Computed values

Experiment gives CdO (Fm-3m) an optical gap of 2.3 eV.
Q: What does HSE06 hybrid DFT give for tetragonal CdO in I4/m, tetragonal?
A: The theoretical band gap is 1.6 eV.

Task: estimate the HSE12s result for trigonal CaCo₂O₆ in P3̄1m, trigonal (uniaxially strained by +2.25% along [112̄0], zero transverse strain) (remark: doubtful).
Answer: theoretical band gap 1.9 eV